Task: estimate the PBEsol result for the Y₂Se₃(101̄1) surface in #167 (slab thickness = 5.9 Å).
Answer: VBM depth below vacuum 5.19 eV

Task: estimate the PBEsol result for the Zn₃Mo(111) surface in #221 (slab thickness = 6.6 Å).
Answer: surface energy σ 2.08 J/m^2